Simulation summary

At the HISS level, the AuAg2Sn(1 0 0) surface (I-4m2, No. 119) (4.3 Å film) shows a calculated band gap Eg of 0.00 eV.
At the WC level, the PdZnF6(11-20) surface (R-3, No. 148) (5.0 Å film) shows a calculated minimum direct energy gap of 1.308 eV.
At the r2SCAN+D3(BJ)-ATM level, the Ti3Se(0 1 0) surface (Cmcm, No. 63) (14.1 Å film) shows an E_surf of 2.40 J m-2.
At the HSE06 level, the (110) surface of Ba4Mg5Y (P4/mmm) (11.6 Å film) shows a N(E) within ~0.2 eV of EF of 0.944 states/eV per atom.
At the PBEsol level, copper incorporated on the nickel sublattice (site 2 of 7) in PtNi7Ge5Si3 (Pm, No. 6) (1 in 14) shows a substitution energy E_sub of 1.09 eV.
According to rev-vdW-DF2, tantalum incorporated on the tungsten sublattice in tungsten(VI) oxytetrachloride (I4, No. 79) (1 in 5) (remark: doubtful: the moment doesn't fit the electron count, so bands are partly filled on this k-mesh) has a total spin magnetic moment of the cell of 0.745 μ_B and a max. atomic spin moment ms of 0.110 μ_B.
According to HISS, a neutral Ca vacancy (8-fold site) in Ca5Ga2Al (Fmmm) (32-atom cell) has a N(E) within ~0.4 eV of EF of 0.536 states/eV per atom.
According to MACE-MPA-0 (machine-learned potential), ordered IrAsTe0.75Se0.25 (R3, No. 146) has a cell volume per atom of 19.9 Å³ per atom.